According to DFT-PBEsol, Cd1 Hg1 S1 Se1 (P3m1) has a minimum optical phonon frequency ω_min at the Γ point (imaginary modes negative) of 27.84 1/cm.